Calculated properties

## SrWO4, (010)-oriented film, film thickness ~12 Å, plane indexed on the ordered lattice
PBEsol results
cell length a: 5.333 Å
length of lattice vector b: 5.369 Å
mean NN distance: 1.897 Å
thickness d from the bottommost to the topmost atom: 10.58 Å